Calculated properties

r2SCAN meta-GGA run on Sc₆Ni₂N(1 0 4̄) surface (P2₁/c), no spin finished: workfunction = 3.4 eV
r2SCAN+U with independent particles and r2SCAN+U's gap, where absorption reaches 1 per μm run on Sr₂CuTeO₆ (I4/m) (remark: by direct transitions alone, 0.20 eV above the indirect gap) finished: photon energy at which the absorption coefficient reaches 1 μm⁻¹ = 2.26 eV
r2SCAN+rVV10, without spin-orbit coupling, over all directions run on CaAl₂Se₂S₂ (R3̄m) finished: electron band mass = 0.24 m0
r2SCAN meta-GGA run on Cu₂BeSiTe₄ (I4̄2m) finished: calculated density = 5.58 g/cm³, ΔE vs. competing phases = 34 meV atom⁻¹, cohesion energy = 3.35 eV/atom